Simulation summary

Within optB88-vdW//rev-vdW-DF2, the MeCpH → MeCp + H step on Rh(100), all species adsorbed (MeCpH: 1-methylcyclopentadiene) (remark: not checked against measurements) is found to have a reaction energy (each species adsorbed separately) of -0.70 eV. the surface reaction SiH₄* → SiH₃* + H* over Mo(321) in the presence of 1.8 adsorbed acac groups per nm² (1.67 nm² cell, acac: acetylacetonate) was studied in rev-vdW-DF2 (remark: not checked against measurements; an adsorbed state may be short-lived; it may split as it lands; the layer has a lower arrangement that the search missed), where its reaction energy (each species adsorbed separately) equals -1.83 eV.